When Zr$_{2}$BiO$_{2}$ (space group I4/mmm, no. 139) is calculated with Ziman's formula (on r2SCAN's electron-phonon coupling, with PBEsol's spin-orbit correction), the rise of the phonon-limited resistivity with temperature at 300 K in r2SCAN, with any correction for spin-orbit coupling is 0.400 % per K.

We ran DFT-r2SCAN on the (201) surface plane of AgBaO$_{2}$ (space group P4/mmm, no. 123) and found that its surface energy is 0.81 J/m2.

When Ge$_{3}$Te$_{4}$ (space group Fd$\bar{3}$m, no. 227) is calculated with DFT-r2SCAN, the formation energy is 0.06 eV/atom.

We ran HSE06, on the structure from r2SCAN, of the electrons alone, at long wavelengths on CsK$_{2}$ScP$_{2}$O$_{8}$ (space group P$\bar{3}$m1, no. 164) and found that its refractive index in HSE06 is 1.654 and its birefringence in HSE06 is 0.030.

When Ba$_{4}$In$_{2}$O$_{8}$ (space group P4/mmm, no. 123) is calculated with r2SCAN+rVV10, the computed band gap is 1.49 eV.

We ran r2SCAN+rVV10 on tetragonal Tm2SnTe (space group I4_1/amd, no. 141) and found that its volume is 28.3 Å³/atom.

We ran DFT-r2SCAN on the (301) surface plane of Zn$_{2}$Cu$_{4}$Dy (space group I4/mmm, no. 139) and found that its surface energy is 1.52 J/m2.

We ran perturbation theory (r2SCAN) on Ge$_{8}$Se$_{7}$S (space group P$\bar{1}$, no. 2) and found that its electronic permittivity, as AMSET was given it is 12.4.

We ran DFT-r2SCAN on the (10$\bar{1}$4) surface plane of CaSr$_{3}$Ge$_{8}$ (space group R32, no. 155) and found that its ionization potential is 3.58 eV.

We ran DFT-r2SCAN on Y2NiGaGe5 (space group Amm2) and found that its shear modulus is 56 GPa and its Young's modulus is 138 GPa.

When Al$_{4}$Y$_{4}$O$_{11}$ (space group P1, no. 1) is calculated with r2SCAN+rVV10, the volume is 10.6 Å³/atom.

We ran Boltzmann equation in r2SCAN+U, with Ta's mass set to 41.5 on Ta$_{2}$Ni$_{2}$Mg$_{2}$O$_{9}$ (space group P$\bar{3}$c1, no. 165) (temperature: 300, grain: 50, mass of: Ta, mass: 41.5) and found that its mean width of the phonons, as a share of their frequency, at 300 K by the Boltzmann equation in r2SCAN+U, with one element's mass changed is 1.70 %, its share of the lattice thermal conductivity that is tunnelling between modes at 300 K by the Boltzmann equation in r2SCAN+U, with one element's mass changed is 7.48 %, its share of the heat-carrying phonons' scattering that is by four-phonon collisions at 300 K by the Boltzmann equation in r2SCAN+U, with one element's mass changed is 4.0 % and its free path beyond which half of the heat is carried at 300 K by the Boltzmann equation in r2SCAN+U, with one element's mass changed is 42.6 nm.

We ran DFT-HSE06 on NiAg$_{2}$F$_{6}$ (space group P2$_{1}$/c, no. 14) and found that its computed band gap is 1.08 eV.

We ran DFT-HSE06 on CdNH$_{2}$I (space group Pnma, no. 62) and found that its computed least direct gap is 3.56 eV.

When BiCuTe2 (space group Pnma) is calculated with DFT-r2SCAN, the magnetic moment is 0.00 μB/atom.

We ran strained cells' stresses (r2SCAN) on tetragonal AIS (temperature: 600, bands: hse06, carriers: electrons, doping: 19) and found that its longitudinal modulus, as AMSET was given it is 79 GPa.